Simulation summary

| crystal | space group | case | method | remark | result |
|---|---|---|---|---|---|
| Mn3Fe2Co2 | No. 160 | - | SevenNet-0 (machine-learned potential) | - | min. optical phonon freq. at Γ (imag. as negative) 61.10 cm^-1 |
| Gd2Zn2In | No. 127 | - | MACE-MPA-0 (machine-learned potential) | - | min. optical phonon freq. at Γ (imag. as negative) 54.15 cm^-1 |
| Li2SiTe3 | Imm2 | - | HSE06 | - | min. optical phonon freq. at Γ (imag. as negative) 34.48 cm^-1 |
| Sc2GeS | P3m1 | - | MACE-MPA-0 (machine-learned potential) | - | min. optical phonon freq. at Γ (imag. as negative) 79.41 cm^-1 |
| K2Au2HfTe4 | No. 21 | - | PET-MAD-S 1.6 (machine-learned potential) | - | min. optical phonon freq. at Γ (imag. as negative) 16.77 cm^-1 |
| strontium digallide | No. 191 | +1.5% uniaxial strain along [1-100] | r²SCAN | doubtful | min. optical phonon freq. at Γ (imag. as negative) 68.56 cm^-1 |
| Cu4ZnSn | No. 2 | - | PET-OMat-S (machine-learned potential) | - | min. optical phonon freq. at Γ (imag. as negative) 83.15 cm^-1 |
| NbVRu3Pb2 | No. 160 | - | PET-OMAD-S (machine-learned potential) | - | min. optical phonon freq. at Γ (imag. as negative) 81.67 cm^-1 |
| C5H5NO3S | No. 14 | at 2 GPa | HSE06+D3(BJ) | - | min. optical phonon freq. at Γ (imag. as negative) 23.92 cm^-1 |
| AgZnSeH | R-3m | - | PET-OMAD-S (machine-learned potential) | - | min. optical phonon freq. at Γ (imag. as negative) -100.8 cm^-1 |
| Sb2Au2Sn | No. 156 | - | PET-MAD-S 1.6 (machine-learned potential) | - | min. optical phonon freq. at Γ (imag. as negative) 42.30 cm^-1 |
| Sc2Ge2O5 | No. 164 | - | rev-vdW-DF2 | - | min. optical phonon freq. at Γ (imag. as negative) -155.3 cm^-1; reflectivity at 589 nm 24.46 %; index of refraction at 589 nm 2.906; extinction coefficient at 589 nm 0.364; index of refraction at 193 nm 1.923; extinction coefficient at 193 nm 1.972 |
| Ta4ReWMnV | No. 25 | - | PET-OMat-S (machine-learned potential) | - | min. optical phonon freq. at Γ (imag. as negative) 58.29 cm^-1 |
| ordered Cd0.25Zn0.75Pt | No. 139 | - | PBEsol | - | min. optical phonon freq. at Γ (imag. as negative) 74.46 cm^-1; reflectivity at 589 nm 55.72 %; index of refraction at 589 nm 2.376; extinction coefficient at 589 nm 3.173; index of refraction at 193 nm 1.661; extinction coefficient at 193 nm 1.812 |
| InB4N3P2 | R3m | - | PET-MAD-S 1.6 (machine-learned potential) | - | min. optical phonon freq. at Γ (imag. as negative) 90.63 cm^-1 |
| BaMnAl6 | No. 123 | - | HSE06 | doubtful: it relaxed to a cell whose proportions differ from the given one's by over 8% | min. optical phonon freq. at Γ (imag. as negative) -73.06 cm^-1 |
| C12H16NiO2S8 | No. 2 | at 2 GPa | r2SCAN+D3(BJ) | - | min. optical phonon freq. at Γ (imag. as negative) 60.52 cm^-1 |
| SnHgS2 | No. 164 | - | r²SCAN | - | min. optical phonon freq. at Γ (imag. as negative) 16.45 cm^-1 |
| NiRhTe | F-43m | - | SevenNet-l3i5 (machine-learned potential) | - | min. optical phonon freq. at Γ (imag. as negative) 105.8 cm^-1 |
| Ag2HgGeSSe3 | Cm | - | PET-OMAD-S+D3(BJ) (machine-learned potential) | - | min. optical phonon freq. at Γ (imag. as negative) 21.69 cm^-1 |
| Bi2SO5 | No. 1 | - | SevenNet-l3i5 (machine-learned potential) | - | min. optical phonon freq. at Γ (imag. as negative) 60.19 cm^-1 |
| Fe3PtNi4 | No. 12 | - | PBEsol | - | min. optical phonon freq. at Γ (imag. as negative) 120.0 cm^-1 |
| YAgCuSn | No. 216 | - | optPBE-vdW | - | min. optical phonon freq. at Γ (imag. as negative) 97.14 cm^-1 |
| Rb2LiCrH6 | No. 164 | - | MACE-MPA-0 (machine-learned potential) | - | min. optical phonon freq. at Γ (imag. as negative) 55.16 cm^-1 |